DFT results

[r²SCAN+rVV10] orthorhombic Y₂BaTe₄ [Pnma, #62]: electron DOS mass m_de = 0.54 m0, electron effective density of states (Nc) at room temperature = 1e+19 cm^-3, energy offset of the second conduction band from the first = 0.21 eV, hole effective mass = 0.53 m0, hole density-of-states effective mass = 0.82 m0, valence-band effective DOS at room temperature = 1.9e+19 cm^-3